Calculated properties

According to r2SCAN+rVV10 shifted to the HSE06 gap, triclinic C5H9NO6S (P-1) has a long-wavelength index of refraction of 1.64, a high-frequency dielectric constant of 2.68, an index of refraction at 589 nm of 1.66, a birefringence in the long-wavelength limit of 0.096, a birefringence (λ = 589 nm) of 0.096 and an Abbe number of 44.
At the r2SCAN level, cubic GaIrRuZr (F-43m) shows a 4s-projected electron count per Ga site in the occupied bands of 1.1, a barycentre of the filled part of the Ga 4s band referenced to the Fermi energy of -7.88 eV, a 4p-projected electron count per Ga site in the occupied bands of 2.3 and a barycentre of the filled part of the Ga 4p band referenced to the Fermi energy of -4.28 eV.
At the r2SCAN level, triclinic PuNaAs2O7 (P1) shows a magnetic moment of 0.00 μB/atom.
According to r2SCAN, rhombohedral Ga6ZnAg8 (R-3) has a formation energy from the elements of 0.05 eV atom⁻¹.
According to r2SCAN, Sr2RhAuAl4 (Amm2) has a reflectivity (450 nm) of 41 %, a reflectivity (550 nm) of 43 %, a reflectivity (633 nm) of 57 % and a reflectivity (650 nm) of 58 %.
At the r2SCAN level, tetragonal AgPd2Cr (P4/mmm) shows a Pd quadrupolar coupling magnitude of 85.2 MHz, a Pd NQR frequency ν_NQR (highest line) of 24.7 MHz, a principal EFG component Vzz at the Ag site of -4.22 ×10²¹ V/m² and an asymmetry parameter η of the Ag EFG tensor of 0.00.
At the r2SCAN+rVV10 level, monoclinic AgTeSeCl (P21/c) shows a 4d-projected electron count per Ag site in the occupied bands of 9.9, a VBM-referenced center of mass of the occupied Ag 4d partial DOS of -2.99 eV, a 5s-projected electron count per Te site in the occupied bands of 1.9, a VBM-referenced center of mass of the occupied Te 5s partial DOS of -10.95 eV, a 5p-projected electron count per Te site in the occupied bands of 3.7 and a VBM-referenced center of mass of the occupied Te 5p partial DOS of -3.02 eV.
According to r2SCAN, tetragonal Al4Sr (I4/mmm) has a mean ε2 over 800–2500 nm (interband only, no Drude term) of 20.
At the r2SCAN+rVV10 level, monoclinic CsGeBr2F (Cm) shows a 5p-projected electron count per Cs site in the occupied bands of 6.0, a VBM-referenced center of mass of the occupied Cs 5p partial DOS of -8.14 eV, a 4s-projected electron count per Ge site in the occupied bands of 1.8, a VBM-referenced center of mass of the occupied Ge 4s partial DOS of -6.06 eV, a 4p-projected electron count per Ge site in the occupied bands of 1.3 and a VBM-referenced center of mass of the occupied Ge 4p partial DOS of -3.92 eV.
At the r2SCAN level, orthorhombic BeCd2O3 (Cmc21) shows a principal EFG component Vzz at the Cd site of 5.22 ×10²¹ V/m², an asymmetry parameter η of the Cd EFG tensor of 0.90, a principal EFG component Vzz at the Be site of -0.05 ×10²¹ V/m², an asymmetry parameter η of the Be EFG tensor of 0.31, a Be quadrupolar coupling magnitude of 0.064 MHz and a Be NQR frequency ν_NQR (highest line) of 0.033 MHz.
According to r2SCAN+U, CsBaCr3F12 (C2/c) has an energy above the convex hull of 1 meV per atom and a density of 4.13 g/cm^3.
According to r2SCAN, rhombohedral Ir3CaGe7 (R-3c) has a total DOS at the Fermi energy calculated with SOC of 0.28 per eV per atom.
At the r2SCAN shifted to the HSE06 gap level, tetragonal Zn4AsNCl2 (I-4) shows a computed energy difference ΔE (absorption onset minus band gap) of 0.14 eV, a photon energy hν at the 10 per micron onset of direct absorption of 3.78 eV, an optical absorption coefficient for vertical transitions at a wavelength of 589 nm of 0.00 per μm and a limiting efficiency of a 0.5-micrometre-thick solar cell based on the direct absorption spectrum of 11.7 %.
At the r2SCAN level, tetragonal Cu2BrCl (I-42d) shows a formation energy from the elements of -0.44 eV atom⁻¹.
At the r2SCAN level, KNaLaBiO5 (P4/nmm) shows a mean atoms-in-molecules (AIM) charge on K of 0.86 e, a mean atoms-in-molecules (AIM) charge on Na of 0.88 e, a mean atoms-in-molecules (AIM) charge on La of 2.19 e, a mean atoms-in-molecules (AIM) charge on Bi of 2.42 e and a mean atoms-in-molecules (AIM) charge on O of -1.27 e.
According to r2SCAN, monoclinic AgAuC4N4 (P2/c) has a mean atoms-in-molecules (AIM) charge on Ag of 0.77 e, a mean atoms-in-molecules (AIM) charge on Au of 0.85 e, a mean atoms-in-molecules (AIM) charge on C of 0.93 e and a mean atoms-in-molecules (AIM) charge on N of -1.34 e.
At the r2SCAN+U level, Rb2NiOsO6 (P-3m1) shows an in-plane (ab) hole effective mass of 11 mₑ and a hole effective mass along [001] of 4.5 mₑ.
According to r2SCAN, orthorhombic Au2PdTi2 (Cmcm) has an elastic modulus c11 of 253 GPa, an elastic modulus c12 of 121 GPa, an elastic modulus c13 of 108 GPa, an elastic modulus c22 of 254 GPa, an elastic modulus c23 of 105 GPa and an elastic modulus c33 of 246 GPa.
At the r2SCAN level, orthorhombic Rh2RuTa3 (Imma) shows a position of the reflectivity dip of 690 nm and a minimum reflectance of the dip of 49 %.
At the r2SCAN+U level, rhombohedral Ti4GeP6O24 (R3) shows a formation energy from the elements of -2.74 eV atom⁻¹.
At the r2SCAN level, monoclinic Ga2Ag4Ca3 (C2/m) shows a shortest Ag–Ga bond length of 2.62 Å and a shortest Ca–Ag bond length of 3.11 Å.
At the r2SCAN+U level, triclinic Ti6O11 (P-1) shows a formation energy from the elements of -3.25 eV atom⁻¹.
According to r2SCAN, tetragonal Zn3Rh4Nb (P4/mmm) has a principal EFG component Vzz at the Nb site of -0.20 ×10²¹ V/m², an asymmetry parameter η of the Nb EFG tensor of 0.00, a Nb quadrupolar coupling magnitude of 1.55 MHz, a Nb NQR frequency ν_NQR (highest line) of 0.259 MHz, a principal EFG component Vzz at the Rh site of -3.85 ×10²¹ V/m² and an asymmetry parameter η of the Rh EFG tensor of 0.61.
According to r2SCAN shifted to the HSE06 gap, orthorhombic ZnSrOS (P212121) has a long-wavelength index of refraction of 2.05, a high-frequency dielectric constant of 4.22, an index of refraction at 589 nm of 2.12, a birefringence in the long-wavelength limit of 0.091, a birefringence (λ = 589 nm) of 0.104 and an Abbe number of 24.